| compound | system | method | remark | result |
|---|---|---|---|---|
| amorphous InGaZnO4 of low density (4.75 g/cm³) | O atom (bonded to 2 Ga and 1 Zn; 3.91 Å from the defect) at interstitial H (charge -1; as a hydroxyl; nearest metals Ga at 2.4 Å, Ga at 2.5 Å, Zn at 2.5 Å, Zn at 3.2 Å and In at 3.4 Å) | LAK on r2SCAN geometries | such values missed their lab check; a learned potential made the glass; metals trap two of the electrons, and in HSE06 such forms are almost never as stable as charge +1; includes a lasting rearrangement of the glass | C_Q (e²qQ/h) of ¹⁷O 3.72 MHz |
| amorphous Ga-Zn mixed oxide with a molar Ga-to-Zn ratio of 1:5 | O atom (bonded to 4 Zn at 1.92 to 2.20 Å), defect-free, quenched sample 2 | LAK on r2SCAN geometries | such values missed their lab check; a learned potential made the glass | C_Q (e²qQ/h) of ¹⁷O -2.50 MHz |
| amorphous In-Zn mixed oxide with a molar In-to-Zn ratio of 1:1 | O atom (bonded to 1 In and 3 Zn; 2.77 Å from the defect) at an O vacancy (charge +2; the missing O was bonded to 4 In; nearest metals In at 2.1 Å, In at 2.3 Å, In at 2.6 Å, In at 2.7 Å and Zn at 3.0 Å) | LAK on r2SCAN geometries | such values missed their lab check; a learned potential made the glass; includes a lasting rearrangement of the glass | C_Q (e²qQ/h) of ¹⁷O -4.00 MHz |
| amorphous In-Zn mixed oxide with a molar In-to-Zn ratio of 1:3 | O atom (bonded to 1 In and 3 Zn; 3.08 Å from the defect) at an O vacancy holding two H (charge +2; as one H on metal and a hydroxyl; the missing O was bonded to 1 In and 3 Zn; nearest metals Zn at 1.9 Å, Zn at 1.9 Å, In at 2.4 Å, Zn at 2.5 Å and Zn at 3.0 Å) | r2SCAN | such values missed their lab check; a learned potential made the glass | C_Q (e²qQ/h) of ¹⁷O 1.14 MHz; asymmetry parameter of the nuclear quadrupole interaction 0.68 |